First-principles data

We ran PBEsol ΔSCF on r2SCAN+rVV10 geometries on an O atom (in O3; bonded to 2 O) of reacted O3 (turned into CH3O3 (with CH3 from the slab, on Si)) on amorphous SiO2 slab with 2.1 –OSiMe3/nm² and 2.1 OH/nm² on its surface (coverage = 0.69/nm2) (remark: its lab check passed, but had no case like this; one small patch, and a learned potential made the glass; the surface is metastable, as it has a lower form; other products may be lower; less sure, as electrons probably drifted into a level that the hole pulls down) and found that its core-level O 1s binding energy (from the vacuum level of the adsorbate-free surface, calibrated to one measured line) is 539.61 eV and its core-level O 1s binding-energy shift (relative to the substrate's own line) is 2.07 eV.
We ran HSE06 ΔSCF on r2SCAN+rVV10 geometries on an O atom (in C6H17HfN2O; bonded to H and Hf; donating an H bond to O) of the adsorbed product of the step O-Hf(NEtMe)3* + H2O → O-Hf(NEtMe)2(OH)* + HNEtMe (earlier: Hf(NEtMe)4 binds at O-H and loses NEtMe as HNEtMe) on OH-terminated amorphous HfO2 (6.7 OH nm⁻²) (coverage = 0.84/nm2) (remark: its lab check passed, but had no case like this; one small patch, and a learned potential made the glass; the product may have lower forms) and found that its core-level O 1s binding energy (from the vacuum level of the adsorbate-free surface, calibrated to one measured line) is 535.17 eV and its core-level O 1s binding-energy shift (relative to the substrate's own line) is 0.82 eV.